{"compound": "α-cristobalite SiO2(101) surface with 4.9 single silanol groups per nm²", "system": "band of the C-C stretch of CH3 bonded to C (mixed with the rock of CH3 bonded to C; antisymmetric N-C stretch of CH2 bonded to C and N; the 3rd highest in wavenumber of 3 such; one mode per cell) at the reacting site after the step O-H* + SiMe3(NEt2) → O-SiMe2(NEt2)* + CH4, cell area 1.6 nm²", "method": "PBEsol", "remark": "not checked against measurements; the product may have lower forms; rough, from few k-points", "integrated IR absorption intensity per cell, summed over both in-plane polarisations [km/mol]": 13}